Computed values

crystal	symmetry	theory	remark	result
In3Ga2N5	Imm2	r2SCANh	-	theoretical smallest direct gap 1.064 eV
BeP	C2/m	GLLB-SC	-	theoretical bandgap energy 0.55 eV
Nb3Al2	P4/mbm	AM05	-	near-Fermi-level density of states (DOS, window half-width ≈ 0.2 eV) 0.398 states/eV per atom
Al<sub>5</sub>P<sub>3</sub>Sb<sub>2</sub>	R3m	r2SCAN+D3(BJ)	without LO-TO splitting	maximum zone-center phonon frequency (no LO-TO splitting) 457 cm-1
Ba2LuPdO6	Fm-3m	MACE-MPA-0 (machine-learned potential)	-	min. optical phonon freq. at Γ (imag. as negative) 74.35 cm-1
MgCd<sub>3</sub>As<sub>8</sub>	C222	PBEsol	-	formation energy from the elements -0.10 eV/atom
SrNiAlGe2	I4mm	MACE-MPA-0 (machine-learned potential)	-	formation energy from the elements -0.46 eV/atom
La<sub>2</sub>NiPd	P4/mmm	HSE06	-	theoretical bandgap energy 0.00 eV